DFT results

AuIn3Ga3Ge2 in P-62m; DFT-r2SCAN; formation energy 0.04 eV/atom
Mo2O2(PO4)(P2O7) in P21/c; r2SCAN+U; formation energy -2.22 eV/atom
Sc5Pd4Ge6 in Immm; DFT-r2SCAN; formation energy -0.92 eV/atom
LiCuUTe3 in P21/m; r2SCAN+rVV10; formation energy -0.81 eV/atom